tetragonal Hg₄SSe₂Te [P4/mmm]
functional: revTPSS
atomic volume: 24.2 Å^3/atom

wurtzite BAs [P6₃mc], +1% (101̄0) biaxial strain
functional: PET-OMat-S (machine-learned potential)
total energy per atom referenced to zero strain: 2.774 meV atom⁻¹
mean biaxial stress (tension positive): 3.139 GPa

AgCuAsO4 [I-4]
functional: LDA+U
net spin moment: 0.14 μB per atom

tetragonal SrYSi [I4/mmm]
functional: r2SCAN+SOC
atomic volume: 30.1 Å^3/atom

BaFe2Se4 [I4/m]
functional: HSE
remark: not the ground state
net spin moment: 0.86 μB per atom

KCdSbCl6 [P312]
functional: SCAN
remark: doubtful
conduction-band effective mass: 1.21 m0

trigonal Te [P3₁21], 1 GPa
functional: r²SCAN
unit-cell parameter a: 4.457 Å
lattice parameter c: 5.942 Å
mass per unit volume: 6.218 g/cm³
mean NN distance: 2.853 Å
shortest Te nearest-neighbour distance: 2.853 Å
maximum first-shell Te–neighbour separation r_max: 2.853 Å
experimental value: Te (A8, P3121) at ambient pressure: a = 4.46, c = 5.93 Å; Te (hexagonal (trigonal symmetry), P3121) at ambient pressure: density = 6.24 g/cm³ (298 K)

monoclinic RbCsAg₃AuP₂ [Cm]
functional: r²SCAN
ΔHf: -0.29 eV per atom